First-principles data

Crystal & Space group & Method & E_form [eV atom⁻¹] \\
\hline
C5H3N2Cl5 & P1 & r2SCAN+D4 & -0.14 \\
CuMnO3 & Cmmm & DFT-r2SCAN & -1.49 \\
Li2Mn3Cl2F8 & Cm & DFT-r2SCAN & -2.65 \\
BeLuSi & P6_3/mmc & DFT-PBE & -0.61 \\
NaLiCl2 & P-4n2 & r2SCAN+rVV10 & -2.06 \\
Ca2Pd3Be & P63/mmc & DFT-r2SCAN & -0.60 \\
F6HgZn2 & C2/m & DFT-HSE06 & -2.15 \\
CsLaMgSTe2 & Cmcm & DFT-r2SCAN & -1.68 \\
F6FeK3 & I4/m & r2SCAN+U & -2.94 \\
CGd4N2Se & R-3m & DFT-r2SCAN & -1.47 \\
CoO(OH) & Fdd2 & r2SCAN+rVV10 & -1.29 \\
IrKO3 & Fd-3m & DFT-PBE & -1.05 \\